At the PET-OMat-S (machine-learned potential) level, ZnMgPN3 [Cm] (1 + 1 superlattice) shows a G_VRH of 91.45 GPa, an E_Hill of 230.0 GPa, a largest normal-mode wavenumber at the simulation cell's Brillouin-zone center of 984.4 cm⁻¹, a Poisson's ratio (Voigt–Reuss–Hill average) of 0.258, a longitudinal wave velocity of the polycrystalline aggregate of 8.244 km s⁻¹ and a S-wave velocity of the polycrystalline material of 4.711 km s⁻¹.
At the SevenNet-0 (machine-learned potential) level, Zr2CoNiGe2 [Pmc21] (1 + 1 superlattice) shows a G_VRH of 42.73 GPa, an E_Hill of 117.5 GPa, a largest normal-mode wavenumber at the simulation cell's Brillouin-zone center of 240.0 cm⁻¹, a Poisson's ratio (Voigt–Reuss–Hill average) of 0.375, a longitudinal wave velocity of the polycrystalline aggregate of 5.225 km s⁻¹ and a S-wave velocity of the polycrystalline material of 2.339 km s⁻¹.
According to PET-MAD-S 1.6 (machine-learned potential), LuScSe2 [P-6m2] (2 + 2 superlattice) has a G_VRH of 47.81 GPa, an E_Hill of 121.3 GPa, a largest normal-mode wavenumber at the simulation cell's Brillouin-zone center of 241.7 cm⁻¹, a Poisson's ratio (Voigt–Reuss–Hill average) of 0.268, a longitudinal wave velocity of the polycrystalline aggregate of 4.535 km s⁻¹ and a S-wave velocity of the polycrystalline material of 2.552 km s⁻¹.
According to PET-OMAD-S (machine-learned potential), AlLaTeSe [P1] (2 + 2 superlattice) has a G_VRH of 28.47 GPa, an E_Hill of 72.20 GPa, a Poisson's ratio (Voigt–Reuss–Hill average) of 0.268, a longitudinal wave velocity of the polycrystalline aggregate of 3.907 km s⁻¹, a S-wave velocity of the polycrystalline material of 2.200 km s⁻¹ and a θ_D from the mean sound velocity of 245.1 K.